{"compound": "ordered ZnTe0.6Se0.4", "space_group": "P222_1, orthorhombic", "method": "r²SCAN+rVV10", "volume per atom [Å³ per atom]": 26}
{"compound": "Gd3Y13O23", "space_group": "P1", "system": "(1-31) surface", "method": "r²SCAN", "E_surf [J m⁻²]": 1.0}
{"compound": "VBi3", "space_group": "Pnma, orthorhombic", "method": "r²SCAN+rVV10", "formation energy from the elements [eV atom⁻¹]": 0.1}
{"compound": "Si3BN5", "space_group": "R-3, rhombohedral", "method": "r²SCAN", "volume per atom [Å³ per atom]": 10}
{"compound": "Ti2MnIr", "space_group": "P4/mmm, tetragonal", "method": "r²SCAN", "elastic shear modulus [GPa]": 116, "Young modulus [GPa]": 298}
{"compound": "Fe3Ga5O12", "space_group": "Pm, monoclinic", "method": "r²SCAN", "theoretical Eg [eV]": 1.7}
{"compound": "In13P11S3", "space_group": "P3, trigonal", "method": "HSE06", "theoretical Eg [eV]": 1.7}
{"compound": "VRhGa2", "space_group": "P4/mmm, tetragonal", "method": "r²SCAN", "crystallographic density Dx [g/cc]": 8.70, "E_compound − E_competing phases [meV per atom]": 71, "E_coh [eV atom⁻¹]": 4.39, "electronic DOS g(EF) [per eV per atom]": 0.71}
{"compound": "MnTaN2", "space_group": "Cm, monoclinic", "method": "r²SCAN", "remark": "the magnetic order is undecided", "net magnetization [μB/atom]": 1.0}
{"compound": "PdPt9", "space_group": "P-6m2, hexagonal", "system": "(10-12) surface plane", "method": "r²SCAN", "E_surf [J m⁻²]": 1.8}
{"compound": "Bi2SnS5", "space_group": "C2/m, monoclinic", "method": "r²SCAN+rVV10", "formation energy from the elements [eV atom⁻¹]": -0.5}
{"compound": "MnNi4Be2Ga", "space_group": "P4/mmm, tetragonal", "method": "r²SCAN", "elastic shear modulus [GPa]": 104, "Young modulus [GPa]": 261}
{"compound": "La6Ni23", "space_group": "Fm-3m", "system": "(110) surface", "method": "r²SCAN", "E_surf [J m⁻²]": 1.4}
{"compound": "HfMnP", "space_group": "Pnma, orthorhombic", "system": "(101) surface plane", "method": "r²SCAN", "E_surf [J m⁻²]": 2.2}
{"compound": "Bi3FeO6", "space_group": "Cmc2_1, orthorhombic", "method": "r²SCAN+U", "stabilization energy of the most stable spin configuration found, collinear or not, relative to the trial's own configuration [meV per magnetic atom]": 0.0, "stabilisation energy of non-collinear magnetic order at fixed crystal structure [meV per magnetic atom]": 0.0, "energy gain of noncollinear order over the lowest collinear state [meV per magnetic atom]": 0.0, "energy lowering from the most stable planar or collinear to a non-coplanar spin structure [meV per magnetic atom]": 0.0, "stabilization energy of the lowest collinear or noncollinear state relative to the ferromagnet [meV per magnetic atom]": 3, "magnetisation μ₀M with spins free to rotate [T]": 0.00}
{"compound": "Co2GeS4", "space_group": "Pnma, orthorhombic", "method": "r²SCAN", "volume per atom [Å³ per atom]": 16}
{"compound": "Cs4WS5", "space_group": "P2_1/m, monoclinic", "system": "start: HSE06", "method": "G₀W₀@HSE06", "smallest direct quasiparticle gap from G0W0 on top of HSE06 [eV]": 2.50, "minimum direct gap minus fundamental gap (G0W0 on HSE06) [eV]": 0.06}
{"compound": "orthorhombic perovskite ScCrO3", "method": "r²SCAN", "bulk modulus K [GPa]": 219}
{"compound": "V2SiO6", "space_group": "P2_1/m, monoclinic", "method": "r²SCAN+U", "maximum local magnetic moment [Bohr magnetons]": 0.75, "magnetic polarization J [T]": 0.00, "FM stabilisation energy against the most favourable competing order [meV per magnetic atom]": -10}
{"compound": "AuVCl6", "space_group": "Cmcm, orthorhombic", "method": "r²SCAN+U+rVV10", "crystallographic density Dx [g/cc]": 3.81, "E_compound − E_competing phases [meV per atom]": 72, "electronic DOS g(EF) [per eV per atom]": 0.29}
{"compound": "Ti2MoTe4", "space_group": "C2/m", "system": "double counting: fixed, bands: pbesol, kelvin: 600", "method": "PBEsol+DMFT at 600 K with a fixed double counting", "magnetic-ion PDOS normalized to the total DOS at the poorer DMFT gap edge (0 when the gap is absent or determined by a wide band) [%]": 0.00}
{"compound": "Mn2GaBi", "space_group": "P4/nmm, tetragonal", "system": "(001) surface plane", "method": "r²SCAN", "vacuum work function [eV]": 4.5}
{"compound": "ScAlZrSe5", "space_group": "Pm, monoclinic", "method": "r²SCAN+rVV10", "formation energy from the elements [eV atom⁻¹]": -1.5}
{"compound": "ordered Cd0.5Zn0.5GeP2", "space_group": "I-4, tetragonal", "method": "HSE06", "formation energy from the elements [eV atom⁻¹]": -0.2}